gas-phase dissociation LaCl3(NMe3)⁺ (in loosely held pieces) → LaCl3 + NMe3⁺; ωB97M-V//ωB97X-D3(BJ) (remark: not checked against measurements); E_diss at 0 K: 0.67 eV
zinc-blende ZnSe (F-43m), P on Zn's site, charge +1, no free-carrier scattering, 1e20 defects/cm³; HSE06 (partly with r2SCAN force constants) + T-matrix and Boltzmann transport (remark: the same calculation in r2SCAN missed its lab check on dopants that give free carriers; the defect's scattering is probably a little low; from a small supercell, whose images affect the defect strongly; rough, as an atom is too loosely held to be harmonic); phonon thermal conductivity kph at 300 K for a Casimir length of 20 nm: 3.00 W/m·K; phonon thermal conductivity kph at 300 K for a Casimir length of 100 nm: 4.63 W/m·K; phonon thermal conductivity kph at 300 K for a Casimir length of 1000 nm: 5.81 W/m·K
elementary step CH3CH(CH3)OH* → CH3CH(CH3)O* + H* on Ir(111) precovered with 1.9 cyclopentadienyl groups per nm², 1.61 nm² cell; harmonic transition-state theory on r2SCAN+rVV10//rev-vdW-DF2 (remark: the same calculation in rev-vdW-DF2 missed its lab check on clean surfaces' barriers; the layer has a lower arrangement that the search missed; any barrier to entering the layer is left out; may be too fast, as any rise to the separated fragments isn't counted); log10 of the reactive uptake coefficient at 300 °C, excluding site blocking by the layer: -1.1
melt-quenched amorphous InGaZnO4 (quench rate 3 K/ps), O atom (neighbours Ga at 1.85 Å (which has 5 O), Zn at 2.15 Å (4 O), In at 2.23 Å (6 O), In at 2.25 Å (5 O); 2.44 Å from the defect) at an O vacancy (charge +2; the missing O was bonded to 2 In and 1 Ga; nearest metals Ga at 2.3 Å, In at 2.5 Å, Zn at 2.6 Å, In at 2.9 Å and Zn at 3.2 Å), 1 eV broadening, energy scale calibrated to ZnO's measured peak; LAK with a full core hole on r2SCAN geometries (remark: not checked against measurements; a learned potential made the glass; includes a lasting rearrangement of the glass); σ_peak (O K-edge absorption, 1st of 3 peaks): 1.23 Mb; O K-edge XANES peak height (absolute cross section, 2nd of 3 peaks): 0.53 Mb; O K-edge NEXAFS cross section at the 3rd of 3 maxima: 0.41 Mb